| formula | space group | functional | remark | mh* (harmonic average over directions) [m₀] |
|---|---|---|---|---|
| cubic Na₂SrOsO₆ | Fm-3m, no. 225 | DFT (r2SCAN) | doubtful | 2.866 |
| trigonal ordered HfS₀.₂₅Se₁.₇₅ | P3m1, no. 156 | r2SCAN+D3(BJ) | - | 0.289 |